According to r2SCAN, cleavage through a sheet of In on Si sites in the (100) plane of Si (elemental silicon) (Fd-3m, #227) (1.69 In per nm² or 1 per 4 primitive cells of the plane, neutral cell, cut between atomic planes 1.36 Å apart) (remark: on a k-mesh that may miss the band edges) has a theoretical band gap at a rigid opening of 0.25 Å of 0.00 eV, a theoretical band gap at a rigid opening of 0.45 Å of 0.00 eV, a theoretical band gap at a rigid opening of 0.65 Å of 0.00 eV, a theoretical band gap at a rigid opening of 0.9 Å of 0.00 eV, a theoretical band gap at a rigid opening of 1.4 Å of 0.00 eV and a theoretical band gap at a rigid opening of 2.2 Å of 0.00 eV.